Ru2Si (C2/m), (001) surface, 10.8 Å film / PET-OMAD-S (machine-learned potential) / surface energy σ: 2.5 J/m2
RbAuHgS₂ (P1̄, #2), As_{S} center, 1 in every 12 substituted / HISS / calculated widest band gap in the vicinity of the Fermi level: 1.766 eV / calculated electronic gap between occupied and empty levels: 0.890 eV / maximum local spin moment: 0.254 Bohr magnetons